Calculated properties

formula & space group & case & functional & Cu magnetic moment [μB] & relaxation volume ΔV_rel [Å^3] & minimum Cu-C distance [angstrom] & minimum Cu-Al distance [angstrom] \\
\hline
vanadium aluminum carbide & P6₃/mmc, #194 & Cu replacing vanadium (Cu_V) & r2SCAN meta-GGA & 0.0 & 0.8 & 2.13 & 2.61 \\